Calculated properties

Ru (hcp) sigma-7 (21-30)[0001] symmetric tilt boundary containing Sb, substituting on the most compressed Ru site, one solute atom per 0.61 nm² by DFT (r2SCAN) (remark: this method missed its lab check) -> segregation energy relative to a substitutional site in bulk Ru (negative = favorable segregation) -0.71 eV